DFT results

formula; space group; case; functional; remark; result
HNEt2 adsorbed on Ru(0001), with a quarter layer of O in hcp hollows (2×2); -; associative (non-dissociative) adsorption at 0.99 nm⁻²; r2SCAN+rVV10; -; "net atoms-in-molecules (Bader) charge on the adsorbate 0.15 e; ΔΦ_ads -1.13 eV"
otherwise uncovered (001) face of silicon in its 2×1 reconstruction; -; band of the bend of SiH bonded to three Si (4 modes per cell) at the reacting site before the step H* + H* → H2(g) (at the two atoms of one dimer (Si-H and Si-H)), in-plane cell area of 2.4 nm²; DFT (PBEsol); not checked against measurements; infrared intensity I⊥ (per cell, field perpendicular to the surface plane) 0.1 km/mol
TiAl; P4/mmm, No. 123; -; r2SCAN meta-GGA; run without spin, though r2SCAN would give the crystal moments; clamped-ion B under isotropic strain 121 GPa
gaseous Ta(SH)3; -; name: tris(sulfanyl)tantalum; ωB97M-V without VV10//ωB97X-D3(BJ); "not checked against measurements; a ground state's spin is unsure"; mean static electronic polarisability 16.8 Å³